First-principles data

- YScCuS$_{2}$Te$_{2}$O$_{14}$ in P1, #1: r²SCAN (remark: doubtful: the cell and its end members may not have kept one structure) energy of mixing ΔE$_{mix}$ (reference states: Y$_{2}$CuS$_{2}$Te$_{2}$O$_{14}$ and Sc$_{2}$CuS$_{2}$Te$_{2}$O$_{14}$, both in space group P$\bar{1}$) 20.30 meV/atom